{"formula": "Ga2Al3N3P2", "sg": "R3m, No. 160", "xc": "PBEsol", "remark": "without LO-TO splitting", "maximum zone-center phonon frequency (no LO-TO splitting) [cm⁻¹]": 690}
{"formula": "HfZrGeN", "sg": "P-6m2, No. 187", "xc": "PBEsol", "remark": "without LO-TO splitting", "maximum zone-center phonon frequency (no LO-TO splitting) [cm⁻¹]": 539}
{"formula": "HgMg2S2Te", "sg": "P3m1, No. 156", "xc": "PET-MAD-S 1.6 (machine-learned potential)", "remark": "without LO-TO splitting", "maximum zone-center phonon frequency (no LO-TO splitting) [cm⁻¹]": 377}
{"formula": "MgLa2SiO6", "sg": "I4/m, No. 87", "xc": "PBEsol", "remark": "without LO-TO splitting", "maximum zone-center phonon frequency (no LO-TO splitting) [cm⁻¹]": 759}